First-principles data

Within r2SCAN+rVV10 shifted to the HSE06 gap, triclinic C4H5ON2I [P-1] is found to have a principal refractive index at 589 nm (axis inclined 24° to c) of 1.59, a refractive index at 589 nm in a direction 33° from the a axis of 1.86 and a RI at 589 nm (vibration direction 13° from b) of 1.97.

Within r2SCAN shifted to the HSE06 gap, monoclinic RbLi2(IO3)3 [P21/c] is found to have a real part of the refractive index for E ∥ b at 589 nm of 1.79, a principal refractive index at 589 nm (axis inclined 33° to c) of 1.90 and a refractive index at 589 nm in a direction 12° from the a axis of 1.91.

CsRbFeCl4 [P-1] was studied in r2SCAN+U+rVV10 shifted to the HSE06 gap, where its RI at 589 nm (vibration direction 32° from b) equals 1.68, its principal refractive index at 589 nm (axis inclined 36° to c) equals 1.68 and its refractive index at 589 nm in a direction 30° from the a axis equals 1.69.

trigonal Tl2CuVCl6 [P-3m1] was studied in r2SCAN+U+rVV10 shifted to the HSE06 gap, where its ordinary-ray index of refraction at a wavelength of 589 nm equals 1.81 and its refractive index n in the crystallographic c direction at λ = 589 nm equals 2.45.

tetragonal YCuS2 [P-421m] was studied in r2SCAN shifted to the HSE06 gap, where its ordinary-ray index of refraction at a wavelength of 589 nm equals 2.87 and its refractive index n in the crystallographic c direction at λ = 589 nm equals 2.68.

triclinic C17H15ClO2S [P-1] was studied in r2SCAN+rVV10 shifted to the HSE06 gap, where its refractive index at 589 nm in a direction 43° from the a axis equals 1.78, its RI at 589 nm (vibration direction 38° from b) equals 1.79 and its refractive index at 589 nm in a direction 47° from the a axis equals 1.97.

Within r2SCAN shifted to the HSE06 gap, andalusite (Al2SiO5) is found to have a na(589 nm) of 1.62, a real part of the refractive index for E ∥ b at 589 nm of 1.61 and a refractive index n in the crystallographic c direction at λ = 589 nm of 1.61. Experimentally, it has a refractive index of 1.638 (andalusite, at 589 nm, mean refractive index).

orthorhombic Li2PdSe2 [Cmc21] was studied in r2SCAN shifted to the HSE06 gap, where its na(589 nm) equals 4.27, its real part of the refractive index for E ∥ b at 589 nm equals 2.82 and its refractive index n in the crystallographic c direction at λ = 589 nm equals 4.07.

Within r2SCAN+U+rVV10 shifted to the HSE06 gap, orthorhombic LiIn2VCl5 [Cmc21] is found to have a na(589 nm) of 2.38, a real part of the refractive index for E ∥ b at 589 nm of 2.13 and a refractive index n in the crystallographic c direction at λ = 589 nm of 2.13.

Within r2SCAN+U shifted to the HSE06 gap, monoclinic Ti4O3F9 [C2] is found to have a principal refractive index at 589 nm (axis inclined 17° to c) of 1.17, a real part of the refractive index for E ∥ b at 589 nm of 1.73 and a refractive index at 589 nm in a direction 36° from the a axis of 1.81.

rhombohedral Na3MnCr3Se8 [R-3m] was studied in r2SCAN shifted to the HSE06 gap, where its ordinary-ray index of refraction at a wavelength of 589 nm equals 3.60 and its refractive index n in the crystallographic c direction at λ = 589 nm equals 3.02.

Cs3Na2PuCl9 [P-3m1] was studied in r2SCAN+rVV10 shifted to the HSE06 gap, where its ordinary-ray index of refraction at a wavelength of 589 nm equals 1.79 and its refractive index n in the crystallographic c direction at λ = 589 nm equals 1.98.

Within r2SCAN+U shifted to the HSE06 gap, monoclinic Sr2Fe(PO4)3 [C2/c] is found to have a refractive index at 589 nm in a direction 4° from the a axis of 1.94, a 589 nm index of refraction with vibration direction nearly normal to (001) of 2.90 and a real part of the refractive index for E ∥ b at 589 nm of 3.81.

Within r2SCAN+U shifted to the HSE06 gap, monoclinic CaLaCrTaO6 [Pc] is found to have a real part of the refractive index for E ∥ b at 589 nm of 2.13, a na(589 nm) of 2.15 and an index of refraction at 589 nm for light polarized perpendicular to the ab-plane of 2.20.

orthorhombic Zr3WN6 [Cmc21] was studied in r2SCAN shifted to the HSE06 gap, where its na(589 nm) equals 3.08, its real part of the refractive index for E ∥ b at 589 nm equals 2.96 and its refractive index n in the crystallographic c direction at λ = 589 nm equals 3.16.

C3H14F2N2O13S2U2 [P21] was studied in r2SCAN+rVV10 shifted to the HSE06 gap, where its real part of the refractive index for E ∥ b at 589 nm equals 1.64, its na(589 nm) equals 1.66 and its index of refraction at 589 nm for light polarized perpendicular to the ab-plane equals 1.72.